Computed values

Crystal; Symmetry; Theory; Result; measured
hexagonal WB4; P63/mmc, hexagonal; vdW-DF2; "G (polycrystalline average) 172 GPa; Young's modulus of a randomly oriented polycrystal 426 GPa; Poisson's ratio of a randomly oriented polycrystal 0.235; elastic stiffness c11 506 GPa; elastic stiffness c12 102 GPa; elastic stiffness c13 92.4 GPa"; -
K2Si4O9; P63/m; revPBE; E_form -2.45 eV atom⁻¹; K2Si4O9 (triclinic, P-1): formation enthalpy -4315.8 kJ/mol (298 K)